First-principles data

Compound; Symmetry; experiment; Functional; Bulk modulus [GPa]
Ba3Si2Po6; R-3c; -; DFT (r2SCAN); 19
cubic Sn4Co3Sc9; Pm-3m, No. 221; -; DFT (r2SCAN); 84
orthorhombic TiAg2BaS4; I222, No. 23; -; r2SCAN+rVV10; 46
rhombohedral Te4O9; R-3, No. 148; -; r2SCAN+D4; 49
rhombohedral Pt7Hf6YGe7; R3, No. 146; -; DFT (r2SCAN); 153
orthorhombic Ag4Pd5Y; Cmmm, No. 65; -; DFT (r2SCAN); 129
trigonal ordered Ge0.05Si0.95C; P3m1, No. 156; -; r2SCAN+rVV10; 228
rhombohedral Ag4CsSb2; R-3m, No. 166; -; r2SCAN+rVV10; 43
rhombohedral Co13Mn8Sb8; R3m, No. 160; -; DFT (r2SCAN); 159
Rb5Ba4Ta4O16; Cmmm; -; r2SCAN+rVV10; 38
cubic ordered Cd0.125Zn0.875Se; F-43m, No. 216; -; DFT (r2SCAN); 63
Ti2Cr2AlC3; P63/mmc; -; DFT (r2SCAN); 183
rhombohedral ZrPbO3; R3c, No. 161; ZrPbO3 (orthorhombic (I), Pbam): bulk modulus = 154 GPa (K0' fixed at 4, Birch-Murnaghan fit, X-ray diffraction); DFT (r2SCAN); 82
tetragonal Cu6CsO8; P42/nmc, No. 137; -; DFT (r2SCAN); 19
cubic TlRb2AsO3; P213, No. 198; -; DFT (r2SCAN); 25
tetragonal Zr2N2Te; I4/mmm, No. 139; -; r2SCAN+rVV10; 107